Calculated properties

I6 Se1 Sr6 Te2 (C2/m, no. 12) by rMS-RPBEl → hole mass (harmonic mean over directions) 0.873 m_e
Hf1 Se2 (Pca2_1, no. 29) by LAK → hole mass (harmonic mean over directions) 0.312 m_e